We ran r²SCAN on Mg3Zn2O5 [I4/mmm] and found that its calculated direct gap E_g^dir is 3.93 eV.
When KNaTl2Te4 [No. 124] is calculated with HSE, the calculated direct gap E_g^dir is 0.29 eV and the calculated E_g^SOC is 0.12 eV.